{"formula": "CsErS2", "sg": "R-3m", "case": "+2.4% biaxial strain in the (0001) plane", "xc": "LDA+U", "net magnetization [μ_B/atom]": 0.75}
{"formula": "HgHfF6", "sg": "R-3", "xc": "r2SCAN", "remark": "doubtful: it relaxed to a cell whose proportions differ from the given one's by over 8%", "calculated direct band gap [eV]": 4.767}
{"formula": "rhombohedral LiMg3Ge8", "sg": "R-3m, no. 166", "xc": "HSE06", "formation energy from the elements [eV/atom]": -0.08}
{"formula": "rhombohedral NaIn2BiI6", "sg": "R3, no. 146", "xc": "HISS", "bulk elastic modulus [GPa]": 12}
{"formula": "tetragonal K3O4Cl", "sg": "I4/mmm, no. 139", "xc": "PBEsol", "remark": "without LO-TO splitting", "highest Γ-point phonon frequency [cm^-1]": 1206}
{"formula": "tetragonal CaCu3Si", "sg": "I4mm, no. 107", "case": "constrained to the CaPt3Si lattice", "xc": "LDA", "D(E) averaged from about 0.2 eV below to about 0.2 eV above E_F [states/eV per atom]": 0.513}
{"formula": "CdI2-type hafnium ditelluride", "xc": "vdW-DF-cx", "volume per atom [Å^3/atom]": 29.1}
{"formula": "monoclinic Ag2CdGeTe2Se2", "sg": "C2, no. 5", "case": "+1.5% equibiaxial strain in (100), other strain components zero", "xc": "PET-OMAD-S (machine-learned potential)", "lowest zone-center optical phonon frequency (negative if imaginary) [cm^-1]": 33.53}